Crystal  Symmetry  Theory  DOS near E_F (about ±0.2 eV) [states/eV per atom]  Voigt–Reuss–Hill shear modulus [GPa]  Isotropic Young's modulus in the Voigt–Reuss–Hill (VRH) scheme [GPa]  C11 [GPa]  C12 [GPa]  C44 [GPa]
BaTlO3  Pm-3m  r2SCAN  0.281  54.90  141.4  204.7  64.34  46.56